## Bi2RuFeO6 (P4/mmm, No. 123), at 5 gigapascals
GGA-PBEsol results
magnetic moment: 0.5 μB/atom

## CuCdSn4O6 (Pm, No. 6)
r²SCAN results
magnetic moment: 0.1 μB/atom

## Co2AlInO8 (P-1, No. 2), FM
HSE results
magnetic moment: 0.3 μB/atom

## Fe3Pd (Cmmm, No. 65)
SCAN results
magnetic moment: 2.2 μB/atom

## H4CoO2Br2 (C2/m, No. 12)
HSE results
magnetic moment: 0.3 μB/atom

## ErPtSb (P4_2/mmc, No. 131)
MS-PBEl results
magnetic moment: 0.9 μB/atom

## InMnGaCl6 (P312, No. 149), AFM stacking of FM (0001) layers
HSE results
magnetic moment: 0.0 μB/atom

## PtCo2Pd (P3m1, No. 156), constrained to the FeCo2Pd lattice
HSEsol results
magnetic moment: 1.2 μB/atom

## ScNb4Fe5 (P4/mmm, No. 123)
TPSS results
magnetic moment: 0.3 μB/atom

## BaVAs2O8 (C2/m, No. 12), under biaxial strain of +0.5% in the (001) plane
GGA-PBEsol results
magnetic moment: 0.1 μB/atom

## FeS2I (C2/m)
GGA-PBEsol results
magnetic moment: 0.0 μB/atom

## VFe2Pd6 (Fmmm, No. 69), under uniaxial strain of -2% in the [001] direction
r²SCAN results
remark: doubtful
magnetic moment: 0.6 μB/atom

## hexagonal CsNiF3, AFM stacking of FM (0001) layers
r²SCAN results
magnetic moment: 0.0 μB/atom
experiment: CsNiF3 (phase not stated): saturation moment per atom 0.12 μB (4.2 K, not the form ordering near 2.7 K)

## WV3O8 (P2/m, No. 10), sheared by +2.4% between the [010] and [001] axes
GGA-PBEsol results
magnetic moment: 0.3 μB/atom

## MnPtO4 (C2/m)
LAK results
magnetic moment: 0.5 μB/atom

## CmS2 (P21/m), +0.8% uniaxial strain along [001]
PBEsol+D4 results
magnetic moment: 0.0 μB/atom

## FeIr4In3 (P4/mmm, No. 123), under biaxial strain of +2.4% in the (001) plane
r²SCAN results
magnetic moment: 0.6 μB/atom

## Ti3Co4 (I4/mmm, No. 139)
BEEF-vdW results
magnetic moment: 0.7 μB/atom

## isoferroplatinum (FePt3), uniaxially strained by +1.6% along [111], zero transverse strain
r²SCAN results
remark: not the ground state
magnetic moment: 1.2 μB/atom
experiment: unstrained FePt3 (disordered fcc, Fm-3m): saturation moment per atom 1 μB (disordered by cold working, low temperature)

## TiFeNiAl (F-43m, No. 216)
WC results
remark: doubtful
magnetic moment: 0.1 μB/atom

## Ir2CoPdSi2 (P3m1, No. 156)
r²SCAN results
magnetic moment: 0.2 μB/atom

## BaCoNi3O8 (R-3m), on the lattice of CaCoNi3O8
WC results
magnetic moment: 0.1 μB/atom

## Sn2CrTe2F2 (P-4m2), +4.5% biaxial strain in the (001) plane
r²SCAN results
remark: not the ground state
magnetic moment: 0.0 μB/atom

## MgY2Ni9 (R3m, No. 160), (10-10) in-plane biaxial strain of +1.5%, no out-of-plane cell relaxation
HSE results
magnetic moment: 0.3 μB/atom